Calculated properties

r2SCAN meta-GGA predicts that cubic Na6Sn2(BO3)4(SO4) [Fd-3] has an atomic volume of 11.9 Å³ per atom.